First-principles data

HfO2 in Pca21, C on O's site next to Y on Hf's site, charge 0, spin 1/2, on the O site with 4 Hf at a mean 2.18 Å, about C1 symmetry, nucleus: Hf with 6 O at 2.03 to 2.23 Å and 1 C at 2.21 Å, 2.21 Å from the atom with the most spin
functional: HSE06
remark: the electron may be partly the host's own; the isotropic part lacks core polarization
¹⁷⁷Hf A-tensor eigenvalue of smallest magnitude: -9.57 MHz
principal component of A(¹⁷⁷Hf) with the second-largest magnitude: -10.8 MHz
largest-magnitude principal value of the ¹⁷⁷Hf hyperfine tensor: -11.8 MHz